Simulation summary

crystal & symmetry & method & result \\
\hline
Ru & R3̄m, No. 166 & r2SCAN meta-GGA & mean Bader charge (Ru) 0.00 e \\
Sc₄CCl₅ & C2/m, No. 12 & r2SCAN meta-GGA & mean Bader charge (Sc) 1.63 e; mean Bader charge (C) -2.47 e; mean Bader charge (Cl) -0.81 e \\
CsAcVS₄ & P2₁/m, No. 11 & r2SCAN+rVV10 & mean Bader charge (Cs) 0.83 e; mean Bader charge (Ac) 2.09 e; mean Bader charge (V) 1.53 e; mean Bader charge (S) -1.11 e \\
BaGa₂O₄ & C2, No. 5 & r2SCAN meta-GGA & mean Bader charge (Ba) 1.65 e; mean Bader charge (Ga) 1.89 e; mean Bader charge (O) -1.36 e \\
ordered Cs₁.₅Rb₀.₅ZnSn & Pm, No. 6 & r2SCAN meta-GGA & mean Bader charge (Cs) 0.67 e; mean Bader charge (Rb) 0.71 e; mean Bader charge (Zn) -0.27 e; mean Bader charge (Sn) -1.09 e \\
Ag2Zn6Al & C2/c & r2SCAN meta-GGA & mean Bader charge (Ag) -0.36 e; mean Bader charge (Zn) -0.05 e; mean Bader charge (Al) 1.04 e \\
AuIn₃Ga₃Ge₂ & P6̄2m, No. 189 & r2SCAN meta-GGA & mean Bader charge (Au) -1.05 e; mean Bader charge (In) 0.45 e; mean Bader charge (Ga) 0.26 e; mean Bader charge (Ge) -0.55 e \\
NaNiCo₂F₈ & Cmmm, No. 65 & r2SCAN+U & mean Bader charge (Na) 0.90 e; mean Bader charge (Ni) 1.53 e; mean Bader charge (Co) 1.80 e; mean Bader charge (F) -0.75 e \\
Cu2PdIn & F-43m & r2SCAN meta-GGA & mean Bader charge (Cu) 0.02 e; mean Bader charge (Pd) -0.60 e; mean Bader charge (In) 0.56 e \\
Y5Si2Sb2 & Cmce & r2SCAN+rVV10 & mean Bader charge (Y) 1.57 e; mean Bader charge (Si) -2.09 e; mean Bader charge (Sb) -1.85 e \\
V₆CrFe & Cmmm, No. 65 & r2SCAN meta-GGA & mean Bader charge (V) 0.28 e; mean Bader charge (Cr) -0.50 e; mean Bader charge (Fe) -1.21 e \\
LaFeGa4 & Pmma & r2SCAN meta-GGA & mean Bader charge (La) 1.37 e; mean Bader charge (Fe) -0.34 e; mean Bader charge (Ga) -0.26 e \\